Simulation summary

Q: What does r²SCAN give for ScZrNi2Al4 (Amm2)?
A: The average Bader charge of Sc is 1.52 e, the average Bader charge of Zr is 1.37 e, the average Bader charge of Ni is -3.25 e and the average Bader charge of Al is 0.90 e.

Q: What does r²SCAN+U give for trigonal UTlKI₆ (P3̄1c)?
A: The average Bader charge of K is 0.86 e, the average Bader charge of Tl is 0.63 e, the average Bader charge of U is 2.05 e and the average Bader charge of I is -0.59 e.

Q: What does r²SCAN give for wurtzite BeS (P63mc)?
A: The average Bader charge of Be is 1.67 e and the average Bader charge of S is -1.67 e.

Task: estimate the r²SCAN+rVV10 result for monoclinic C₁₀H₁₈N₂O₈Zn (P2₁/c).
Answer: average Bader charge of N -1.31 e, average Bader charge of H 0.20 e, average Bader charge of Zn 1.45 e, average Bader charge of C 0.77 e and average Bader charge of O -1.26 e

Task: estimate the r²SCAN result for orthorhombic KBC₄O₈ (Cmcm).
Answer: average Bader charge of K 0.91 e, average Bader charge of B 2.42 e, average Bader charge of C 1.75 e and average Bader charge of O -1.29 e

Task: estimate the r²SCAN+U result for cubic Ga₄Mn₃LaO₁₂ (Im3̄).
Answer: average Bader charge of La 2.16 e, average Bader charge of Mn 1.82 e, average Bader charge of Ga 2.01 e and average Bader charge of O -1.30 e

Q: What does r²SCAN give for rock-salt ThN (Fm-3m)?
A: The average Bader charge of Th is 1.94 e and the average Bader charge of N is -1.94 e.

Q: What does r²SCAN give for tetragonal Pt₄Pd₂Mg₂B (I4/mmm)?
A: The average Bader charge of Mg is 1.65 e, the average Bader charge of Pd is -0.36 e, the average Bader charge of Pt is -0.76 e and the average Bader charge of B is 0.48 e.

Task: estimate the r²SCAN result for hexagonal SnRh₃CaSi (P6̄m2).
Answer: average Bader charge of Ca 1.46 e, average Bader charge of Rh -0.82 e, average Bader charge of Sn 0.43 e and average Bader charge of Si 0.58 e

Task: estimate the r²SCAN result for orthorhombic In₃IrMgLa (Pmma).
Answer: average Bader charge of La 1.40 e, average Bader charge of Mg 1.54 e, average Bader charge of Ir -2.03 e and average Bader charge of In -0.30 e

Q: What does r²SCAN give for CaIr2GaP (P4/nmm)?
A: The average Bader charge of Ca is 1.42 e, the average Bader charge of Ir is -0.89 e, the average Bader charge of Ga is 0.48 e and the average Bader charge of P is -0.13 e.

Task: estimate the r²SCAN+rVV10 result for monoclinic Ba₂CsBr₅ (P2₁/c).
Answer: average Bader charge of Cs 0.84 e, average Bader charge of Ba 1.56 e and average Bader charge of Br -0.79 e

Q: What does r²SCAN+U give for FeSeO4 (Pmn21)?
A: The average Bader charge of Fe is 1.57 e, the average Bader charge of Se is 2.97 e and the average Bader charge of O is -1.13 e.

Q: What does r²SCAN give for rhombohedral HfLa₂SrO₆ (R3)?
A: The average Bader charge of Sr is 1.58 e, the average Bader charge of La is 2.12 e, the average Bader charge of Hf is 2.66 e and the average Bader charge of O is -1.41 e.

Q: What does r²SCAN+rVV10 give for C5H6CoO4 (P2/c)?
A: The average Bader charge of Co is 1.39 e, the average Bader charge of H is 0.05 e, the average Bader charge of C is 0.66 e and the average Bader charge of O is -1.26 e.

Q: What does r²SCAN give for rhombohedral Pt₂ScSr (R3̄m)?
A: The average Bader charge of Sr is 1.40 e, the average Bader charge of Sc is 1.61 e and the average Bader charge of Pt is -1.51 e.

Q: What does r²SCAN give for hexagonal Ga₂HgMg₃Gd₃ (P6̄2m)?
A: The average Bader charge of Gd is 1.34 e, the average Bader charge of Mg is 1.36 e, the average Bader charge of Hg is -3.11 e and the average Bader charge of Ga is -2.49 e.

Q: What does r²SCAN+rVV10 give for monoclinic Bi₂La₆Sb₃Te (C2/m)?
A: The average Bader charge of La is 1.57 e, the average Bader charge of Bi is -1.56 e, the average Bader charge of Sb is -1.65 e and the average Bader charge of Te is -1.35 e.

Task: estimate the r²SCAN result for CaIn4Ga2 (P4/nbm).
Answer: average Bader charge of Ca 1.39 e, average Bader charge of In -0.07 e and average Bader charge of Ga -0.56 e

Task: estimate the r²SCAN result for CaZrNbIr2 (I-4m2).
Answer: average Bader charge of Ca 1.41 e, average Bader charge of Zr 1.53 e, average Bader charge of Nb 1.08 e and average Bader charge of Ir -2.01 e

Task: estimate the r²SCAN+rVV10 result for rhombohedral PtBa₂Li (R3m).
Answer: average Bader charge of Li 0.83 e, average Bader charge of Ba 0.72 e and average Bader charge of Pt -2.28 e

Task: estimate the r²SCAN+U result for rhombohedral NiBi₂PbO₆ (R3).
Answer: average Bader charge of Pb 2.06 e, average Bader charge of Bi 1.92 e, average Bader charge of Ni 1.36 e and average Bader charge of O -1.21 e

Task: estimate the r²SCAN result for monoclinic MnCrZr (Pm).
Answer: average Bader charge of Zr 1.17 e, average Bader charge of Cr -0.48 e and average Bader charge of Mn -0.69 e

Task: estimate the r²SCAN result for TlRa2BiO6 (I4/m).
Answer: average Bader charge of Tl 1.64 e, average Bader charge of Ra 1.64 e, average Bader charge of Bi 2.53 e and average Bader charge of O -1.24 e

Q: What does r²SCAN+rVV10 give for K2Ag2GeBr6 (C2/m)?
A: The average Bader charge of K is 0.86 e, the average Bader charge of Ag is 0.46 e, the average Bader charge of Ge is 1.02 e and the average Bader charge of Br is -0.61 e.

Task: estimate the r²SCAN result for rutile MgF₂.
Answer: average Bader charge of Mg 1.80 e and average Bader charge of F -0.90 e

Q: What does r²SCAN give for LaAu4Ga2Al (R-3m)?
A: The average Bader charge of La is 1.65 e, the average Bader charge of Au is -1.10 e, the average Bader charge of Ga is 0.40 e and the average Bader charge of Al is 1.96 e.

Q: What does r²SCAN give for orthorhombic AlCu₃La₃ (Cmcm)?
A: The average Bader charge of La is 1.13 e, the average Bader charge of Cu is -1.11 e and the average Bader charge of Al is -0.09 e.

Task: estimate the r²SCAN+rVV10 result for monoclinic BiGaCa₂P (P2₁/m).
Answer: average Bader charge of Ca 1.42 e, average Bader charge of Ga -0.13 e, average Bader charge of Bi -1.02 e and average Bader charge of P -1.68 e

Task: estimate the r²SCAN result for hexagonal MoSc₂B₆ (P6/mmm).
Answer: average Bader charge of Sc 1.56 e, average Bader charge of Mo 0.98 e and average Bader charge of B -0.68 e

Task: estimate the r²SCAN result for YMgScS4 (Imma).
Answer: average Bader charge of Y 2.04 e, average Bader charge of Mg 1.69 e, average Bader charge of Sc 1.91 e and average Bader charge of S -1.41 e

Q: What does r²SCAN+rVV10 give for triclinic C₂₆H₂₂Cl₂IrN₆ (P1̄)?
A: The average Bader charge of Ir is 1.39 e, the average Bader charge of C is 0.09 e, the average Bader charge of N is -0.82 e, the average Bader charge of H is 0.10 e and the average Bader charge of Cl is -0.54 e.